Simulation summary

| compound | theory | a-axis lattice constant [Å] | c-axis length [Å] | lab value |
|---|---|---|---|---|
| delta3-molybdenum mononitride | r2SCAN | 5.734 | 5.642 | a = 5.725, c = 5.608 Å (hexagonal, superstructure cell with doubled axes) |